rhombohedral Lu2CuPS2 (R3m, rhombohedral) by r2SCAN meta-GGA => K0 87 GPa